Calculated properties

DFT-HSE06 run on c-boron nitride, Zn-for-B substitution, q = -1 finished: distance from Zn to N (the 4 nearest N) = 1.81 Å, stretching force constant between Zn and N (the 4 nearest N) = 19.9 eV/Å²